- TiTaNbRh (space group P4mm): r2SCAN interband part of Im ε(ω) at a photon energy of 0.5 eV 96, interband part of Im ε(ω) at a photon energy of 0.75 eV 74, interband part of Im ε(ω) at a photon energy of 1 eV 59, interband part of Im ε(ω) at a photon energy of 1.25 eV 48, interband part of Im ε(ω) at a photon energy of 1.5 eV 32, interband part of Im ε(ω) at a photon energy of 2 eV 22